Calculated properties

ordered In<sub>0.5</sub>Ga<sub>0.5</sub>S (P2<sub>1</sub>/m), +1.6% (010) biaxial strain
functional: HSE06
remark: without LO-TO splitting
highest optical phonon frequency at Γ: 426 1/cm